Calculated properties

zincblende gallium arsenide (F-43m, #216), defect pair of a Sn dopant on a Ga site and a Ga vacancy, charge -1, spin 1/2, about C1 symmetry, nucleus: As with 4 Ga at 2.45 to 2.48 Å, 4.07 Å from the atom with the most spin, the lower in isotropic coupling's size of 2 such
functional: PBEsol on HSE06 geometries
remark: probably depends on the cell's size; sensitive to the k-mesh; the isotropic part lacks core polarization; in a test radical the isotropic part was over 25% off the all-electron value
A_iso(⁷⁵As): 14.9 MHz
axial hyperfine interaction parameter b for ⁷⁵As (where A∥ = a + 2b): 13.0 MHz